DFT results

Crystal	Space group	System	Theory	Remark	Result
LaSi2TaO8	I-4	-	r2SCAN	-	volume 11 Å³ per atom
Na<sub>2</sub>SrSiO<sub>4</sub>	I-42m	-	optB88-vdW	-	formation energy -2.7 eV per atom
WV2N	C2/m	-	HSE06	-	theoretical band gap 0.0 eV
ordered Rb<sub>1.5</sub>K<sub>0.5</sub>S	P-4m2	-	PBEsol	-	formation energy -1.1 eV per atom
V<sub>3</sub>Mo<sub>3</sub>Ni<sub>2</sub>	R32	-	HSE06	doubtful: the cell isn't fully relaxed	density of states within about 0.4 eV of the Fermi level 0.583 states/eV per atom; spin polarisation near the Fermi level 11.37 %; highest zone-centre vibration of the computed cell 289.0 cm⁻¹; largest spin moment on one atom 1.091 μB; energy of mixing from V3Ni and Mo3Ni in the Pm-3n structure -57.88 meV/atom
AuBO<sub>2</sub>	I-42d	-	MACE-MPA-0 (machine-learned potential)	without LO-TO splitting	highest zone-center phonon 859 cm⁻¹
Ca4SeSF4	Cmmm	-	HSE06	-	theoretical band gap 4.0 eV
Y2GeC	R-3m	-	PET-OMat-S (machine-learned potential)	-	volume 21 Å³ per atom
Lu2Si2S7	C2/m	-	N12	doubtful: it includes the strain energy of another functional's geometry	formation energy -1.1 eV per atom
ordered SnS<sub>0.25</sub>Se<sub>0.25</sub>Te<sub>0.5</sub>	R3m	+3.6% biaxial strain in the (11-20) plane	r2SCAN	-	mean in-plane stress, positive in tension 1.734 GPa
InGaSSe<sub>2</sub>	Cc	-0.5% biaxial strain in the (010) plane	r2SCAN	-	volume 26 Å³ per atom
Sr<sub>2</sub>Pt<sub>3</sub>Ge	R-3m	-	HSE06	-	density of states within about 0.2 eV of the Fermi level 0.387 states/eV per atom; shear modulus (Hill average) 37.17 GPa; Young's modulus (Hill average) 100.1 GPa; elastic constant C11 186.9 GPa; elastic constant C12 64.79 GPa; elastic constant C13 71.25 GPa